| Compound | System | Method | Remark | Result |
|---|---|---|---|---|
| low-density a-InGaZnO4 (ρ = 5.24 g/cm³) | Ga atom (neighbours O at 1.82, 1.85 and 1.89 Å; nearest metal Zn at 3.16 Å; 1.84 Å from the defect) with the most spin in its sphere at an O vacancy (charge +1; the missing O was bonded to 2 In, 1 Ga and 1 Zn; nearest metals Ga at 1.8 Å, Zn at 2.3 Å, In at 2.4 Å, In at 3.1 Å and Ga at 3.7 Å) | LAK on r²SCAN geometries | a learned potential made the glass; this form is never the stable one in HSE06 | s-orbital spin population in the atom's PAW sphere 0.103 electrons; α minus β p-electron population in the atom's PAW sphere 0.092 electrons; d component of the site-projected spin magnetisation (PAW sphere) 0.004 electrons |
| gaseous AsOF3 | name: trifluorooxoarsenic | ωB97M-V//ωB97X-D3(BJ) | - | energy of the relaxed cation relative to the cation at the neutral geometry -0.75 eV; negative-ion energy change on relaxing from the neutral's geometry -1.59 eV |
| single Au atom on freestanding pristine monolayer PtSe2 in the 1T phase | - | r²SCAN+rVV10 | this method missed its lab check | E_ads at the most favorable site, referenced to the isolated atom, positive for binding 1.54 eV; transition-state energy relative to the isolated atom, for passage through the sheet 0.80 eV; lowest-energy-site energy with respect to bulk gold 2.28 eV; ΔETS for passing through the sheet (ref. bulk Au) 4.62 eV |
| In-doped layered hexagonal AlN (8.33% of cation sites, layers held flat) | +2% biaxial strain relative to the wurtzite phase's (0001) plane, one Al44In4N48 SQS cell | r²SCAN+rVV10 | - | average AIM (Bader) charge of Al 2.52 e; average AIM (Bader) charge of In 1.65 e; average AIM (Bader) charge of N -2.45 e |
| single Li interstitial in amorphous SiO2 containing one OH group for every six Si atoms | net charge +1, Fermi energy at midgap, cell average over ground-state sites | DD-PBE0 on r²SCAN geometries | not checked against measurements; the glass is a bond-switching model | solution energy relative to a free Li atom -4.38 eV |
| dissociative electron attachment to gas-phase GeBr yielding Br⁻ and Ge | - | B2GP-PLYP-D3(BJ)//ωB97X-D3(BJ) | not checked against measurements; an atom's spin-orbit lowering may be too small | thermochemical reaction threshold ΔE(0 K) 0.28 eV |
| pair of neutral As and I atoms in vacuum | collision treated classically, repulsive wall only, lowest state found, as a function of relative translational energy | scalar-relativistic LDA | not checked against measurements | cross section for momentum transfer at an energy of 100 eV 4.98 Å²; cross section for momentum transfer at an energy of 300 eV 3.10 Å²; cross section for momentum transfer at an energy of 1000 eV 1.72 Å²; cross section for momentum transfer at an energy of 3000 eV 0.900 Å² |
| orthorhombic Pca2₁ HfO2 | (111) film, equibiaxial strain +1% (tensile positive) | LDA | not checked against measurements | mean static dielectric constant at fixed strain 21.9; εzz^S (static, z along the film normal) 21.3; mean high-frequency relative permittivity 5.15; low-frequency dielectric constant along [100], the long axis, at constant strain 19.6; ε22(0), electronic plus ionic, at fixed strain 24.5; static relative permittivity εr along the polar c-axis at constant strain 21.7 |